Relaxed structures from a DFT study of these cases:
- rock-salt MgO with 2 Ba for Mg in 16 formula units; one quasi-random cell, stress-free
- rock-salt BaO; stress-free

They can include metastable forms, forms that only their symmetry keeps from distorting, and reference structures, such as a clean host or a free molecule. Many lattices were held, and may come from another functional. Learned potentials proposed many of the starting structures, and made any amorphous part.

A crystal, started in the rock salt structure (BaMg7O8), relaxed in PBEsol with the lattice free:
{"group": "Fmm2", "cell": {"a": 8.334, "b": 13.305, "c": 12.833}, "sites": [["Ba", "4a", 0, 0, 0.0025], ["Ba", "4a", 0, 0, 0.7378], ["Mg", "4a", 0, 0, 0.2659], ["Mg", "4a", 0, 0, 0.4874], ["Mg", "8c", 0, 0.2416, 0.5044], ["Mg", "8c", 0, 0.2428, 0.2601], ["Mg", "16e", 0.2456, 0.1401, 0.3789], ["Mg", "16e", 0.2478, 0.1406, 0.6308], ["O", "8b", 0.25, 0.25, 0.0095], ["O", "8b", 0.25, 0.25, 0.2611], ["O", "8c", 0, 0.1234, 0.1579], ["O", "8c", 0, 0.1303, 0.3954], ["O", "8c", 0, 0.1551, 0.8856], ["O", "8c", 0, 0.1617, 0.6364], ["O", "8d", 0.2102, 0, 0.565], ["O", "8d", 0.2303, 0, 0.3182]]}
